[PET-OMat-S (machine-learned potential)] LiCrPBr (space group P3m1), Se substituting for Br, 1 in 9: substitution energy = 0.3 eV
[PBE+D3(BJ)] Sb2SSeTe (space group R3m), sheet, 3 layers: energy of cleavage = 0.4 J/m^2
[DFT (r2SCAN)] Si5C3 (space group P-43m), neutral C_i center, 32-atom supercell: total spin moment per cell = 2 μB, maximum local spin moment = 0.376 μB
[rev-vdW-DF2] GeBiSbTe4 (space group R3m), neutral Sb-on-Bi antisite, 28-atom cell, from the pure elements: formation enthalpy = 0.2 eV
[HSEsol] cubic SrF2 (space group Fm-3m), (111) surface, 16.6 Å film: theoretical electronic band gap = 8.3 eV
[DFT (PBEsol)] ordered AlP0.75As0.25 (space group Amm2): formation energy from the elements = -0.5 eV per atom
[DFT (PBEsol)] La2Ni2In (space group P4/mbm), (100) surface, 11.3 Å film: E_surf = 1.2 J/m^2
[DFT-LDA] ordered SnS0.5Se0.5 (space group Pmc2_1), sheet, 1 layer thick: VBM depth below vacuum = 4.7 eV
[WC] HfSiC2 (space group R3m), (11-20) surface, 5.0 Å film (remark: doubtful: it includes the strain energy of another functional's geometry): E_surf = 2.1 J/m^2
[MACE-MPA-0+D3(BJ) (machine-learned potential)] In4Al4Te2Se3S3 (space group P3m1): volume per atom = 28 Å³ per atom
[DFT-LDA] HfZr3O8 (space group Pmm2), neutral O vacancy (site 2 of 6), 24-atom cell: average outward displacement of the defect's nearest neighbors = -0.050 Å, greatest distance moved by any host atom = 0.141 Å
[DFT (PBE)] Pd2BaPAs (space group P4/mmm) (remark: doubtful): mean density of states in a window of roughly ±0.4 eV centred on E_F = 0.456 states/eV per atom